First-principles data

Calculations on the Σ19 [-111](532) symmetric tilt boundary in face-centred cubic Al with RPBE (remark: not checked against measurements) yield a separation work of 1.28 J/m^2.
Calculations on the Σ49 (853)[-111] symmetric tilt grain boundary in fcc Ir with RPBE (remark: not checked against measurements) yield a separation work of 3.69 J/m^2.
Calculations on the fcc Rh Σ11[1-10](441)/(-2-25) ATGB with DFT (PBEsol) (remark: not checked against measurements; a lower structure may exist; the work of separation may be too high; may not be converged; may depend on the cell's size) yield a separation work of 4.45 J/m^2.
With r2SCAN meta-GGA, we obtain for the Σ = 33 (118) STGB (misorientation axis [1-10]) in bcc tungsten (remark: not checked against measurements) a separation work of 5.86 J/m^2.
Calculations on the fcc Cu Σ11[1-10](554)/(-1-18) ATGB with r2SCAN meta-GGA (remark: not checked against measurements; may depend on the cell's size) yield a separation work of 2.83 J/m^2.
Calculations on a Σ13 symmetric tilt grain boundary with boundary plane (510) and tilt axis [001] in CsCl-type NiAl with r2SCAN meta-GGA (remark: not checked against measurements) yield a separation work of 3.69 J/m^2.
With DFT (PBEsol), we obtain for the Mo/Mo via interface, bcc (110) on both sides, with 10.7 O atoms/nm² at the interface (stacking from bottom to top, close-packed rows parallel) (remark: the same calculation in r2SCAN missed its lab check; an idealized interface) a separation energy per unit area at the weakest plane of 1.97 J/m^2.
Calculations on the Σ21 (541)[-111] symmetric tilt grain boundary in bcc Ta with DFT (PBEsol) (remark: not checked against measurements; may depend on the cell's size) yield a separation work of 4.38 J/m^2.